With GW (G0W0@r2SCAN), we obtain for Si-site Ru (Ru_Si) in Ba3SiO5 [I4/mcm] (1 out of 4) a theoretical widest gap in the density of states around EF of 1.993 eV and a theoretical electronic gap between occupied and empty levels of 1.993 eV. With PBEsol, we obtain for TaNb3P8 [P1] an average volume per atom of 15.6 Å^3/atom. With HSE06, we obtain for the (10-10) surface of MgCuP [P-62m] (16.3 Å film) (remark: doubtful) an EA of 2.73 eV. Calculations on B4As3P [P-43m] with HSE06 yield a theoretical band-gap energy of 1.85 eV. Calculations on the (001) surface of LaIrIn2 [Cmcm] (16.3 Å film) with r2SCAN yield a γ_surf of 1.12 J/m^2. With HSE06, we obtain for a neutral K-site vacancy (V_K) in K4AuCuAs2 [C2/m] (32-atom host supercell) a theoretical widest gap in the density of states around EF of 1.634 eV and a theoretical electronic gap between occupied and empty levels of 0.000 eV. Calculations on Ta substituting for W in WCrCo2 [P4/mmm] (1 in 8) with PBEsol yield a density of states within about 0.4 eV of the Fermi energy of 0.956 states/eV per atom. Calculations on K-site Cs (Cs_K) (9-fold site) in Ruddlesden-Popper K3Ni2F7 (1 out of 6) with r2SCAN (remark: not the ground state) yield a total spin moment ms of the cell of 8 μB and a largest atomic spin magnetic moment of 1.776 μB. Calculations on a neutral Cs-site vacancy (V_Cs) in CsBaIrH6 [F-43m] (72-atom cell, μi = μi(pure element)) with PET-OMat-S+D3(BJ) (machine-learned potential) yield a defect formation energy of 1.37 eV. Calculations on a neutral In antisite on the Pt site (In_Pt) (next to 4 In and 8 Pt) in WPt6In [P4/mmm] (32-atom host supercell) with r2SCAN yield a density of states within about 0.4 eV of the Fermi energy of 0.639 states/eV per atom. With PBEsol, we obtain for the (11-20) surface of Cs4ZnAs2 [R-3m] (6.2 Å film) a theoretical Eg (direct) of 0.625 eV. With r2SCAN+D3(BJ), we obtain for a neutral H interstitial defect (H_i) in Pt2SSe3 [P3m1] (24-atom cell, μi = μi(pure element)) a defect formation energy of 0.70 eV. With LDA, we obtain for a (11-20)-oriented surface of RuTlF6 [R-3m] (slab thickness = 7.7 Å) a magnetization M of 0.38 μB per atom. Calculations on a (100)-oriented surface of CoCu4Al5 [C2/m] (slab thickness = 15.0 Å) with LDA yield a vacuum work function of 4.39 eV. Calculations on a (110)-oriented surface of AuGa [Pnma] (slab thickness = 6.2 Å) with LDA yield a vacuum work function of 4.66 eV. With rVV10, we obtain for Ge2SbTeSe2 [Pm] a heat of formation of -0.09 eV per atom.